[r2SCAN] NaCr₄O₂N₃ (space group R3̄m, #166): calculated density = 5.40 g/cm3, energy relative to competing phases = 11 meV atom⁻¹, cohesive energy = 4.93 eV/atom
[r2SCAN] Rb₂MnGeCl₆ (space group Fm3̄m, #225): calculated density = 3.12 g/cm3, energy relative to competing phases = 37 meV atom⁻¹, cohesive energy = 3.32 eV/atom
[r2SCAN] LuCo₅Pd₄ (space group I4/mmm, #139): calculated density = 10.88 g/cm3, energy relative to competing phases = 32 meV atom⁻¹, cohesive energy = 4.78 eV/atom, density of states at the Fermi level = 0.60 per eV per atom
[r2SCAN] MnNiGa₃ (space group P3m1, #156): calculated density = 7.27 g/cm3, energy relative to competing phases = 55 meV atom⁻¹, cohesive energy = 3.54 eV/atom, density of states at the Fermi level = 0.46 per eV per atom
[r2SCAN] Mn₅Ni₅H (space group C2/m, #12): calculated density = 7.45 g/cm3, energy relative to competing phases = 21 meV atom⁻¹, cohesive energy = 4.04 eV/atom, density of states at the Fermi level = 0.39 per eV per atom
[r2SCAN] LiSi₂BO₆ (space group P1, #1): calculated density = 2.67 g/cm3, energy relative to competing phases = 30 meV atom⁻¹, cohesive energy = 6.23 eV/atom
[r2SCAN] KNaV₂O₆ (space group C2, #5): calculated density = 2.78 g/cm3, energy relative to competing phases = 33 meV atom⁻¹, cohesive energy = 5.33 eV/atom
[r2SCAN] CsKMn₂N₄ (space group F4̄3m, #216): calculated density = 4.43 g/cm3, energy relative to competing phases = 59 meV atom⁻¹, cohesive energy = 3.73 eV/atom, density of states at the Fermi level = 0.44 per eV per atom
[r2SCAN] UVB₄ (space group Cmmm, #65): calculated density = 9.15 g/cm3, energy relative to competing phases = 37 meV atom⁻¹, cohesive energy = 6.52 eV/atom, density of states at the Fermi level = 0.48 per eV per atom
[r2SCAN] KNaBe₂N₂ (space group Aea2, #41): calculated density = 2.27 g/cm3, energy relative to competing phases = 40 meV atom⁻¹, cohesive energy = 3.87 eV/atom
[r2SCAN+rVV10] Au₂HfCl₄F₂ (space group Fmmm, #69): calculated density = 5.79 g/cm3, energy relative to competing phases = 67 meV atom⁻¹, cohesive energy = 4.19 eV/atom
[r2SCAN] K₂CaSnO₄ (space group C2/m, #12): calculated density = 4.21 g/cm3, energy relative to competing phases = -13 meV atom⁻¹
[PBE] GdSn₃N₅ (space group Cmcm, #63): calculated density = 8.16 g/cm3, energy relative to competing phases = 264 meV atom⁻¹, cohesive energy = 4.48 eV/atom
[r2SCAN] ScZr8In (space group P21/m): calculated density = 6.37 g/cm3, energy relative to competing phases = 26 meV atom⁻¹, cohesive energy = 5.30 eV/atom, density of states at the Fermi level = 0.77 per eV per atom
[BEEF-vdW] ZnBe₂N₂ (space group Immm, #71): calculated density = 4.02 g/cm3
[r2SCAN+rVV10] Cu₂Mg₂O₅ (space group P1̄, #2): calculated density = 4.83 g/cm3, energy relative to competing phases = 66 meV atom⁻¹, cohesive energy = 4.55 eV/atom